Calculated properties

GeZrO3 in Pm-3m, #221 by r²SCAN => ΔHf -2.2 eV atom⁻¹
Ta-Mo-Co compound TaMoCo6 in P-6m2, #187 by r²SCAN => ΔHf 0.0 eV atom⁻¹
lead ruthenium oxide PbRuO3 in P21/m, #11 by rSCAN => ΔHf -1.2 eV atom⁻¹
Ca2Pd2TeSeO12 in C2 by LDA (remark: doubtful: it includes the strain energy of another functional's geometry) => ΔHf -1.7 eV atom⁻¹
NbWSi2C4 in P3m1 by r²SCAN-L => ΔHf 0.1 eV atom⁻¹
Cu3AgCd2Si2S4Te4 in C2 by r²SCAN => ΔHf -0.4 eV atom⁻¹
CuMg5 in P4/mmm by BEEF-vdW => ΔHf 0.0 eV atom⁻¹
Ta2W2Cu in I4/mmm by LDA => ΔHf 0.1 eV atom⁻¹
SrLaPSe in R3m, #160 by HSE => ΔHf -2.0 eV atom⁻¹
potassium iridium sulfide KIrS2 in R-3m, #166 by SCAN => ΔHf -0.9 eV atom⁻¹
Cu-Sn compound Cu6Sn in R-3m, #166 by PET-MAD-S 1.6 (machine-learned potential) => ΔHf 0.1 eV atom⁻¹
Ti2Cr2AlC3 MAX phase by GGA-PBEsol => ΔHf -0.6 eV atom⁻¹
scandium manganese gallium carbide Sc2Mn2Ga2C in C2/m, #12 by r²SCAN => ΔHf -0.4 eV atom⁻¹
MnFe5CoGe in Pm by SevenNet-0 (machine-learned potential) => ΔHf -0.1 eV atom⁻¹
ordered HgSe0.75S0.25 in P-1, #2 by PET-MAD-S 1.6+D3(BJ) (machine-learned potential) => ΔHf -0.2 eV atom⁻¹
ordered Bi2Se0.5S0.5Te2 in Pm, #6 by rev-vdW-DF2 => ΔHf -0.3 eV atom⁻¹